Calculated properties

OFR2 gives Ti6CrSb2 [Amm2] (-2% uniaxial strain along [001]) a density of states within about 0.2 eV of the Fermi energy of 0.968 states/eV per atom.